InPd2SnSr, (100)-oriented slab, slab thickness of about 9 Å, surface indexed in the ordered cell by vdW-DF2 => work function φ 4.09 eV
Fe6Co (R-3m), (0001) surface, 17.0 Å film by DFT-r2SCAN => work function φ 3.88 eV
RhSc2Zn (Fm-3m, no. 225), (110) surface plane, 9.2 Å thick film by DFT-PBEsol => work function φ 3.61 eV
AlHf6Mo (I4/mmm, no. 139), (100) surface plane, 11.3 Å thick film by r²SCAN+rVV10+SOC => work function φ 4.19 eV
AuNb8 (I4/mmm, no. 139), (100) surface plane, 19.3 Å thick film by DFT-PBEsol => work function φ 3.92 eV
ScCuIn (P-62m), (10-10) surface, 6.3 Å film by DFT (LDA) => work function φ 3.58 eV
InLaO (P4/nmm, no. 129), (100) surface plane, 6.1 Å thick film by DFT-r2SCAN => work function φ 2.81 eV
Ag3CuLa4 (P4/mmm, no. 123), (110) surface plane, 10.5 Å thick film by DFT-HSE06 => work function φ 2.85 eV
AuCuSi2Y, (100)-oriented slab, roughly 10 Å in thickness, outermost Au sites occupied by Cd by optB88-vdW => work function φ 4.57 eV
Au8Sb (I4/mmm), (100) surface, 8.9 Å film by DFT-PBEsol => work function φ 4.97 eV
Mo2Ti2V (R-3m, no. 166), (0001) surface plane, 9.0 Å thick film by DFT-HSE06 => work function φ 3.37 eV
CrV7 (I4/mmm, no. 139), (100) surface plane, 6.2 Å thick film by DFT-r2SCAN => work function φ 4.90 eV
HfMgZnZr (P4mm, no. 99), (110) surface plane, 4.4 Å thick film by HISS+SOC => work function φ 3.63 eV
As2CoMo (P6_3/mmc, no. 194), (10-10) surface plane, 11.8 Å thick film by r²SCAN+rVV10 => work function φ 4.90 eV
AlBaSrZn (R3m, no. 160), (11-20) surface plane, 4.5 Å thick film by DFT-r2SCAN => work function φ 2.59 eV
PS3Sn, Tl incorporated on the Sn sublattice (Tl_Sn) in a sheet, dopant: Tl, 16.7% by SCAN => work function φ 5.77 eV